ordered Cd₀.₅Hg₀.₂₅Zn₀.₂₅S₀.₅Se₀.₅ (Aem2, orthorhombic) by PET-OMAD-S (machine-learned potential) → G_Hill 17.92 GPa, Young's modulus (Voigt–Reuss–Hill average) 48.73 GPa, maximum zone-centre vibrational frequency of the computational cell 284.6 cm⁻¹, mixing energy relative to Cd₃ZnS₂Se₂ and Hg₃ZnS₂Se₂ in the Pmm2 structure 1.553 meV per atom, Poisson's ratio (Voigt–Reuss–Hill average) 0.360, v_L (polycrystal) 3.718 km s⁻¹
ScBS₃ (I4̄m2, tetragonal) by MACE-MPA-0 (machine-learned potential) → G_Hill 48.26 GPa, Young's modulus (Voigt–Reuss–Hill average) 123.2 GPa, elastic tensor component C11 184.8 GPa, elastic tensor component C12 81.03 GPa, elastic tensor component C13 34.98 GPa, elastic tensor component C33 166.1 GPa
ordered Hf₀.₂₅Zr₀.₇₅N (Pm3̄m, cubic) by PET-OMat-S (machine-learned potential) → G_Hill 131.0 GPa, Young's modulus (Voigt–Reuss–Hill average) 333.2 GPa, maximum zone-centre vibrational frequency of the computational cell 474.2 cm⁻¹, mixing energy relative to ZrN and HfN in the Fm3̄m structure 0.959 meV per atom, Poisson's ratio (Voigt–Reuss–Hill average) 0.272, v_L (polycrystal) 6.899 km s⁻¹
ordered Zr₀.₅Ti₀.₅Si (Pmc2₁, orthorhombic) by PET-OMat-S (machine-learned potential) → G_Hill 87.77 GPa, Young's modulus (Voigt–Reuss–Hill average) 217.9 GPa